{"compound": "hexagonal La2O3", "space_group": "P-3m1", "system": "substitutional N on the O site next to an O vacancy, charge state 0, occupying a 4-coordinated and a 6-coordinated O site, Cs point symmetry", "method": "RPBE at r2SCAN's lattice", "mean separation of the defect's nitrogen atom from 3 neighbouring lanthanum atoms [Å]": 2.337}